Relaxed structures from a DFT study of interstitial O near the interface of amorphous Al2O3 on amorphous InGa3Zn2O8

They can include metastable forms and reference structures, such as a clean host or a free molecule. Learned potentials proposed many of the starting structures, and made any amorphous part.

A periodic cell (Al104Ga60In20O317Zn40), relaxed in HSE06:
541
Lattice="11 11 0 -11 11 0 0 0 25.3497" pbc="T T T"
Ga -2.634 3.916 0.212
O -3.138 9.346 0.208
O 7.859 9.363 0.221
Ga -2.631 14.947 0.224
O 0.28 9.882 0.253
O 0.268 20.894 0.273
In 2.532 3.891 0.402
In 2.521 14.89 0.388
O -5.389 7.179 0.706
O 5.602 7.197 0.693
Zn -3.472 11.287 0.685
Zn 7.526 11.305 0.696
Zn -7.417 11.678 0.667
Zn 3.584 11.692 0.669
Ga -1.418 9.062 0.904
Ga -5.453 16.244 0.938
Ga 5.534 16.229 0.939
Ga -1.428 20.078 0.93
Ga 3.447 7.327 0.972
Ga 3.424 18.322 0.977
O -2.056 5.47 1.137
O 3.69 5.458 1.117
O 3.677 16.457 1.112
In -0.025 6.172 1.226
O 1.513 7.696 1.159
O -5.205 14.18 1.195
O 5.775 14.18 1.19
O -2.071 16.494 1.169
In -0.039 17.187 1.245
O 1.501 18.711 1.176
O -2.015 2.842 1.59
O -2.022 13.861 1.594
Zn -0.072 13.87 1.647
O 0.339 0.985 1.728
Zn -0.066 2.872 1.652
O -7.727 10.123 1.745
O 3.285 10.129 1.737
O 0.348 11.983 1.687
O -8.026 13.301 1.674
O 2.958 13.314 1.677
Zn -9.57 9.69 1.883
Zn 1.451 9.662 1.857
O -2.021 10.51 2.123
O 8.97 10.539 2.143
O -4.71 11.346 2.192
O 6.276 11.357 2.192
O 0.745 4.473 2.34
O -1.126 7.777 2.311
O -1.135 18.798 2.337
O 0.712 15.479 2.357
Ga -4.944 13.092 2.611
Ga 6.037 13.101 2.613
O -7.077 7.812 2.739
O 3.924 7.82 2.741
O -5.018 5.505 2.775
Zn -2.699 6.402 2.757
O -5.007 16.529 2.769
Zn -2.706 17.407 2.814
O -3.758 7.986 3.095
O 7.241 8.009 3.112
Ga -0.687 11.349 3.07
Ga 10.282 11.387 3.126
Zn -2.31 3.666 3.266
Ga -5.396 7.282 3.299
Ga 5.604 7.302 3.315
Zn -2.318 14.687 3.269
Ga -7.155 9.882 3.453
Ga 3.838 9.894 3.453
In -3.715 9.989 3.463
In 7.278 10.016 3.479
Ga -8.159 13.022 3.46
Ga 2.812 13.032 3.46
O 0.384 9.816 3.56
O 0.368 20.845 3.589
O 0.963 6.726 3.878
Ga -0.285 8.064 3.942
O -3.709 13.439 3.94
O -6.332 13.543 3.859
O 4.644 13.548 3.859
O 7.278 13.451 3.932
Zn -6.229 15.583 3.875
Zn 4.766 15.583 3.902
O 0.94 17.741 3.895
Ga -0.297 19.092 3.97
Ga 1.269 4.821 4.075
O -8.128 11.362 4.141
O 2.846 11.368 4.13
Ga 1.244 15.836 4.084
O -0.964 12.774 4.215
O -0.993 1.839 4.277
O -2.302 5.232 4.295
Zn 2.813 7.142 4.301
O -2.312 16.218 4.343
Zn 2.802 18.132 4.279
O -5.586 9.747 4.385
O 5.405 9.776 4.389
O 1.771 2.956 4.578
O 1.732 13.95 4.591
O 3.109 5.207 4.663
O 3.089 16.201 4.653
O -8.06 8.915 4.999
O 2.941 8.934 5.002
O -2.406 10.631 4.966
O 8.616 10.682 4.955
O -5.889 7.205 5.127
O 5.101 7.243 5.135
Zn -9.409 10.346 5.111
Zn 1.574 10.344 5.104
Ga -2.65 12.482 5.157
Ga 8.307 12.529 5.206
O -0.97 7.995 5.612
Ga -5.488 13.491 5.565
Ga 5.477 13.47 5.561
O -5.093 15.304 5.57
O 5.912 15.272 5.613
O -0.964 19.039 5.652
O 0.537 4.698 5.821
Zn -0.207 13.851 5.786
O 0.529 15.708 5.833
Zn -0.282 2.905 5.864
Ga -6.415 8.83 5.954
Ga 4.584 8.873 5.966
O -4.318 12.197 6.143
O 6.644 12.178 6.112
In -3.177 4.975 6.199
In -3.188 15.882 6.27
Zn 4.83 5.875 6.397
O -2.11 13.764 6.433
Zn 4.822 16.859 6.416
O -2.235 2.861 6.494
In 2.459 3.866 6.514
In 2.436 14.884 6.533
Zn -0.237 6.336 6.595
Zn -0.268 17.34 6.594
In -1.887 9.516 6.707
In 9.119 9.601 6.717
O 0.576 10.295 6.697
O 4.049 13.47 6.741
O 0.589 21.322 6.703
O -6.912 13.472 6.752
O -6.487 10.433 6.961
O 4.528 10.48 6.976
O -3.919 9.178 7.23
O 7.1 9.212 7.248
Ga -4.726 10.81 7.319
Ga 6.296 10.844 7.369
O 0.985 2.48 7.452
O -1.804 5.718 7.468
O 1.354 7.078 7.456
O 0.981 13.472 7.466
O -1.826 16.716 7.491
O 1.301 18.079 7.514
O 3.612 5.133 7.735
O -4.682 6.017 7.657
O 3.627 16.107 7.734
O -4.755 17.075 7.719
O -6.786 8.049 7.764
O 4.204 8.099 7.769
Ga 0.867 8.759 7.782
Zn -9.442 11.611 7.768
Zn 1.492 11.593 7.792
Ga 0.852 19.78 7.79
O -2.021 11.155 8.123
O 8.891 11.287 8.1
O -4.094 14.676 8.177
Ga 4.447 12.943 8.448
In -2.836 13.044 8.378
O -0.873 8.756 8.454
Ga -6.475 12.957 8.461
In 8.056 13.225 8.488
O -0.885 19.884 8.493
Zn 2.854 6.763 8.735
Ga -7.126 9.795 8.661
Ga 3.857 9.82 8.655
O -4.847 12.082 8.716
O 6.13 12.189 8.694
Zn 2.881 17.719 8.69
In -4.828 7.827 8.783
In 6.174 7.881 8.794
O -8.952 9.574 8.892
O 2.027 9.573 8.907
O -7.791 11.768 8.889
O 3.161 11.761 8.903
Ga -5.734 15.963 8.95
Ga 5.459 15.843 8.951
O -3.872 3.993 9.064
Ga 0.386 2.752 9.216
Zn -2.214 5.117 9.236
Ga 0.358 13.768 9.22
Zn -2.122 16.186 9.283
O -1.335 3.224 9.54
O -1.396 14.222 9.476
O -3.94 15.311 9.505
O 5.465 9.739 9.632
O 0.281 0.9 9.723
O -5.552 9.654 9.665
O 0.27 11.913 9.746
O -6.509 14.346 9.658
O 4.487 14.319 9.657
Ga 9.618 10.978 9.809
O 1.601 14.982 9.842
O 1.603 3.971 9.87
Ga -1.496 7.891 9.929
Ga -1.354 10.928 9.861
O -6.136 6.304 9.964
O 4.71 6.426 9.988
O -3.229 7.348 9.988
O -3.224 18.396 10.015
Ga -1.506 18.973 9.954
O -0.986 6.21 10.413
Zn -9.035 11.085 10.36
Zn 1.956 11.094 10.393
O -0.908 17.304 10.397
O 1.987 6.962 10.641
Zn -4.715 11.209 10.563
Zn 6.302 11.273 10.565
O -2.758 12.004 10.556
O 8.225 12.035 10.574
O 2.143 17.95 10.647
Ga 3.083 3.365 10.842
Ga 3.079 14.369 10.83
O -1.167 9.453 11.007
O -1.185 20.52 11.019
In 0.702 5.4 11.223
In 0.77 16.453 11.184
O -8.013 9.821 11.347
O 2.964 9.81 11.367
O -8.536 12.767 11.534
O 2.451 12.788 11.554
In -1.838 2.61 11.696
Zn -3.156 6.313 11.743
In -1.879 13.604 11.658
Ga 4.433 6.395 11.809
Zn -3.153 17.34 11.755
Ga 4.434 17.386 11.763
Ga 2.17 8.292 11.918
Ga 2.211 19.312 11.929
O -0.05 14.577 11.966
O 3.549 15.687 12.046
O -0.014 3.549 12.088
O 3.571 4.684 12.054
O -5.658 12.02 12.069
O 5.331 12.024 12.081
O -2.811 4.451 12.153
O -2.777 15.481 12.166
O -4.923 6.909 12.419
O 6.081 6.917 12.431
Zn -7.308 11.165 12.543
Zn 3.709 11.131 12.562
O -0.698 1.069 12.831
Ga 1.079 1.546 12.804
O -0.685 12.117 12.837
Ga 1.103 12.555 12.847
Ga -1.14 9.086 12.873
Ga -1.131 20.124 12.87
O 3.479 7.484 13.002
O -2.5 7.843 12.977
O 0.63 8.338 13.041
O 3.504 18.478 12.997
O -2.492 18.867 12.978
O 0.638 19.329 13.012
O 0.658 5.654 13.325
O 0.63 16.652 13.295
Ga -4.8 12.863 13.417
Ga 6.2 12.86 13.427
Ga -4.258 8.24 13.549
O -9.017 11.067 13.52
O 2.001 11.089 13.548
Ga 6.752 8.251 13.563
O -2.957 13.118 13.61
O 8.041 13.106 13.63
O -4.994 14.671 13.689
O 6.003 14.667 13.699
Al 0.05 15.061 13.686
Al -3.164 4.091 13.843
Zn 4.131 4.142 13.785
O -4.423 10.035 13.791
O 6.565 10.041 13.803
Al -3.17 15.099 13.844
Zn 4.135 15.157 13.774
Al 0.152 4.065 13.857
O 1.377 2.8 14.055
O 1.29 13.878 14.075
Al 0.72 7.067 14.311
Al 0.717 18.06 14.292
O -1.275 10.036 14.443
O 9.731 10.033 14.461
O -1.459 4.021 14.609
Ga -1.538 11.956 14.587
Ga 9.456 11.951 14.59
O -1.447 15.038 14.608
O -3.482 5.608 14.806
Al -7.238 7.502 14.838
Al 3.756 7.512 14.847
O -3.485 16.613 14.807
O 4.223 5.716 15.027
O 4.23 16.712 15.033
O -5.206 7.617 15.104
O 5.793 7.621 15.111
O -7.598 9.307 15.097
O 3.408 9.315 15.109
O -5.461 12.365 15.124
O 5.528 12.362 15.131
Al -8.958 10.481 15.152
Al 2.047 10.487 15.179
O 2.113 6.816 15.299
Al -4.497 10.846 15.322
Al 6.492 10.848 15.338
O 2.112 17.789 15.273
O -0.648 18.288 15.345
O -0.652 7.292 15.355
O 3.332 3.44 15.521
O 3.32 14.439 15.504
Al -5.098 5.795 15.635
Al -5.104 16.801 15.639
Al 1.511 2.517 15.827
Al -2.215 6.504 15.752
Al -2.21 17.504 15.751
O -0.426 1.913 15.888
O 0.858 4.3 15.894
Al 2.561 5.135 15.869
O -2.909 11.389 15.911
O 8.084 11.385 15.919
O -0.434 12.916 15.892
Al 1.475 13.53 15.852
Al 2.582 16.133 15.894
Al -1.021 9.009 15.953
O 0.708 9.669 16.047
Al -1.009 20.003 15.962
O 0.723 20.658 16.042
O -2.702 8.231 16.099
O -8.662 11.962 16.053
O 2.323 11.983 16.054
O 0.888 15.29 16.131
O -2.696 19.228 16.104
Al -6.164 13.707 16.176
Al 4.822 13.707 16.172
Al -1.136 3.57 16.39
Al -1.117 14.58 16.402
O -5.219 9.811 16.524
O 5.777 9.805 16.539
O -5.136 15.137 16.49
O 5.863 15.131 16.491
Al -4.372 8.221 16.745
Al -6.884 9.369 16.735
Al 6.637 8.222 16.754
Al 4.113 9.363 16.757
O -1.948 5.188 16.943
O -1.948 16.19 16.94
O -2.831 2.879 16.969
O 4.098 7.648 17.015
O -6.889 7.658 17.009
O -2.835 13.882 16.955
O -4.246 6.38 17.179
O -4.248 17.383 17.183
Al -3.616 4.425 17.368
Al -3.611 15.429 17.366
Al -2.942 12.223 17.479
Al 8.053 12.217 17.485
O 2.657 5.304 17.613
O -8.034 10.207 17.646
O 2.943 10.213 17.633
O 2.716 16.322 17.632
O -6.596 12.953 17.669
O 4.397 12.954 17.667
O 1.641 2.576 17.772
Al 1.198 9.633 17.78
O 1.63 13.541 17.816
Al 1.219 20.632 17.771
Al -8.222 12.036 17.916
Al 2.767 12.041 17.924
Al 2.932 6.977 18.148
O -0.729 9.125 18.106
O -0.719 20.128 18.097
O -0.577 3.483 18.198
O 1.481 7.968 18.238
O -0.608 14.472 18.224
Al 1.259 15.357 18.233
Al 2.957 17.993 18.158
O 1.493 18.969 18.238
Al 1.275 4.344 18.336
O -4.367 11.624 18.334
O 6.63 11.621 18.338
Al 0.026 1.814 18.527
O -4.073 8.539 18.471
O 6.932 8.538 18.481
O -1.544 11.828 18.486
O 9.465 11.829 18.477
O 0.213 5.743 18.59
O -10.005 11.222 18.578
O 0.974 11.208 18.604
Al 0.019 12.818 18.564
O 0.207 16.75 18.574
Al -3.661 6.84 18.937
Al -3.656 17.836 18.942
Al -1.444 5.072 18.95
Al -0.162 7.446 18.956
Al -1.437 16.071 18.958
Al -0.154 18.446 18.953
O -3.401 4.79 19.086
O -1.916 6.875 19.083
O -3.401 15.793 19.087
O -1.912 17.877 19.089
Al -5.764 12.558 19.215
Al 5.231 12.555 19.211
Al -1.444 10.262 19.342
Al 9.561 10.263 19.335
Al -4.528 10.069 19.39
Al 6.47 10.063 19.404
O -6.183 9.365 19.649
O 4.802 9.364 19.627
O -7.503 11.941 19.668
O 3.497 11.935 19.666
O 3.552 6.8 19.77
O 3.558 17.822 19.786
O 1.95 15.269 20.036
O 1.974 4.254 20.065
O -4.947 6.445 20.095
O 6.051 6.444 20.097
O -4.941 13.917 20.133
O 6.056 13.913 20.13
O 0.575 1.905 20.242
O -2.939 10.084 20.219
O 8.069 10.101 20.217
O 0.556 12.894 20.276
Al 1.072 11.15 20.486
Al -9.916 11.159 20.47
Al -4.763 15.704 20.525
Al 6.231 15.702 20.521
Al -6.001 7.841 20.636
Al 4.996 7.842 20.617
O -8.805 9.75 20.588
O 2.191 9.743 20.59
O -5.183 11.472 20.625
O 5.812 11.465 20.624
O -1.125 4.704 20.671
O 0.276 7.497 20.674
Al -7.13 10.473 20.673
Al 3.865 10.47 20.668
O -1.128 15.714 20.681
O 0.282 18.504 20.672
Al 3.035 5.498 20.816
O -0.472 10.321 20.777
Al 3.021 16.494 20.792
O -0.459 21.331 20.764
Al 1.402 3.039 21.239
Al 1.395 14.062 21.219
O 4.457 4.598 21.389
O 4.448 15.598 21.374
Al 0.136 5.827 21.525
Al 1.818 8.148 21.524
Al -4.333 12.826 21.48
Al 6.665 12.821 21.477
Al 0.14 16.834 21.527
Al 1.822 19.153 21.526
O -4.657 8.599 21.6
O 6.343 8.624 21.562
O 1.892 6.253 21.918
O -7.318 8.22 21.884
O 3.685 8.206 21.869
Al -3.296 9.575 21.882
Al 7.707 9.589 21.877
O 1.898 17.258 21.915
O -3.731 4.877 22.028
O -2.659 13.351 21.98
O 8.339 13.352 21.969
O -3.726 15.882 22.031
Al -2.042 4.221 22.139
Al -2.04 15.224 22.146
O 2.763 13.452 22.234
O -9.901 11.408 22.266
O 1.097 11.381 22.282
O -8.227 13.45 22.252
O 0.507 3.986 22.387
O 0.51 15.001 22.389
O -6.994 10.94 22.476
O 4.003 10.939 22.471
Al -0.285 10.165 22.589
Al 4.213 14.384 22.641
Al -0.281 21.182 22.581
O -1.815 9.05 22.713
Al -6.777 14.384 22.656
O -1.812 20.066 22.708
O -1.132 6.027 22.759
O -3.801 11.096 22.846
O 7.199 11.109 22.841
O -5.288 13.45 22.844
O 5.703 13.45 22.835
O -1.121 17.047 22.765
O 0.9 8.811 23.026
Al -8.431 11.823 23.036
Al 2.568 11.829 23.028
O 0.901 19.83 23.033
Al -4.354 5.764 23.435
O -5.919 6.4 23.424
O 5.089 6.407 23.413
Al -4.345 16.776 23.436
Al -1.676 7.466 23.535
Al -6.714 7.917 23.48
Al 4.294 7.924 23.469
Al -5.534 10.806 23.511
Al 5.465 10.82 23.505
Al -2.477 12.353 23.459
Al 8.53 12.369 23.457
Al -1.669 18.485 23.538
O -1.674 3.765 23.933
O -0.974 11.471 23.864
O 10.03 11.481 23.863
O -1.678 14.792 23.943
O -3.345 7.103 24.023
O -3.342 18.122 24.02
Al 0.091 3.962 24.059
O -5.543 9.147 24.137
O 5.468 9.156 24.117
Al 0.088 14.982 24.059
O -6.887 14.477 24.416
O 4.102 14.479 24.402
O 2.967 8.027 24.625
O 2.955 19.022 24.633
O -8.85 11.549 24.687
O 2.161 11.564 24.683
O -4.31 4.578 24.82
Al 1.129 8.376 24.764
Al -5.231 13.582 24.767
Al 5.761 13.593 24.757
O -4.302 15.598 24.827
Al 1.119 19.39 24.776
O -5.826 11.854 24.9
O 5.174 11.863 24.896
O -3.417 12.899 24.862
O 7.582 12.912 24.86
O 0.974 5.142 25.005
O -0.66 7.69 24.975
Al -4.354 8.181 25.044
Al 6.65 8.2 25.043
O 0.566 13.601 25.049
O 0.961 16.157 25.021
O -0.668 18.707 24.989
O 0.566 2.59 25.062
Al 0.439 0.748 25.213
Al 0.446 11.75 25.19
